Simulation summary

PtBiTe (P2₁3) / DFT-r2SCAN / density: 11.62 g/cm³ / energy above competing phases: -7 meV/atom / cohesive energy: 3.78 eV/atom / states at Fermi level: 0.47 per eV per atom [expt.: PtBiTe (maslovite, Pa-3): density = 11.81 g/cm³ (calculated from X-ray cell)]
Ga₂In₂Sr (I4/mmm) / DFT-r2SCAN / density: 6.15 g/cm³ / energy above competing phases: 3 meV/atom / cohesive energy: 2.89 eV/atom / states at Fermi level: 0.20 per eV per atom